DFT results

Al(111)/w-Al0.67Sc0.33N(0001)/Al(111) capacitor in short circuit, 8 cation planes thick, ordered alloy with zigzag chains of the rarer cation, fcc Al strained to fit the film, abrupt single-domain model, with 1 N removed and 1 O added for each outermost cation at its top interface, polarized away from the top interface by PBEsol with a finer k-mesh on r²SCAN+rVV10 geometries (remark: not checked against measurements; an electrode reconstructed in the reference capacitor; includes any change in the interface's reconstruction) -> energy change from the stoichiometric interface (relative to N2 and O2 at 0 K, uncorrected) -2.27 eV per N replaced
a shorted capacitor of wurtzite Al0.67Sc0.33N (0001) between Pt(111) electrodes, 8 cation planes thick, ordered alloy with zigzag chains of the rarer cation, fcc Pt strained to fit the film, abrupt single-domain model, with 1/3 N removed and 1/3 O added for each outermost cation at its top interface, polarized away from the top interface by RPBE on r²SCAN+rVV10 geometries (remark: not checked against measurements; includes any change in the interface's reconstruction) -> energy change from the stoichiometric interface (relative to N2 and O2 at 0 K, uncorrected) -3.62 eV per N replaced